- Y₄RuNi₃ [I4/mmm, No. 139], +0.75% equibiaxial strain in (001): SevenNet-0 (machine-learned potential) strain energy per atom 0.976 meV atom⁻¹, mean in-plane stress σ∥ (positive = tensile) 1.058 GPa
- In2Si2O7 [C2/m], -1% uniaxial strain along [001]: PBEsol strain energy per atom 0.653 meV atom⁻¹, tension-positive uniaxial stress -1.424 GPa
- OsRuRh₈ [P2/m, No. 10], -3% equibiaxial strain in (100): HSE06 strain energy per atom 56.15 meV atom⁻¹, mean in-plane stress σ∥ (positive = tensile) -23.86 GPa
- distorted 1T-NbTe₂, -1% equibiaxial strain in (100): PET-OMat-S (machine-learned potential) strain energy per atom 1.093 meV atom⁻¹, mean in-plane stress σ∥ (positive = tensile) -0.669 GPa
- Hg₄ZnSeTe₄ [I4̄m2, No. 119], +1% equibiaxial strain in (001): PBEsol strain energy per atom 0.833 meV atom⁻¹, mean in-plane stress σ∥ (positive = tensile) 0.424 GPa
- Sn₂Ge₅Te₇ [R3̄m, No. 166], +2% axial strain in the [0001] direction: PET-OMAD-S (machine-learned potential) strain energy per atom 1.461 meV atom⁻¹, tension-positive uniaxial stress 0.874 GPa
- TaV₂Rh₃Ni₆ [C2/m, No. 12], +1.5% equibiaxial strain in (100): MACE-MPA-0 (machine-learned potential) strain energy per atom 7.751 meV atom⁻¹, mean in-plane stress σ∥ (positive = tensile) 6.365 GPa
- FeIr₂Co [Pmmn, No. 59], +2% equibiaxial strain in (001): r²SCAN (remark: doubtful) strain energy per atom 14.32 meV atom⁻¹, mean in-plane stress σ∥ (positive = tensile) 8.410 GPa
- Zr₃W₂ [I4/mmm, No. 139], +1.6% strain along the [001] axis, no transverse cell relaxation: MACE-MPA-0 (machine-learned potential) strain energy per atom 2.281 meV atom⁻¹, tension-positive uniaxial stress 2.276 GPa
- AuRhO₂ [R3̄m, No. 166], [11̄00]–[0001] shear strain: +5.4%: SevenNet-l3i5 (machine-learned potential) strain energy per atom 3.799 meV atom⁻¹, σ_shear 1.717 GPa
- Mn5CuGe2 [Amm2], -1% uniaxial strain along [010]: MACE-MPA-0 (machine-learned potential) strain energy per atom 0.526 meV atom⁻¹, tension-positive uniaxial stress -1.378 GPa
- Bi₄STe₅ [Cm, No. 8], [010]–[001] shear strain: +1.5%: GFN1-xTB (tight binding) strain energy per atom 0.579 meV atom⁻¹, σ_shear 0.433 GPa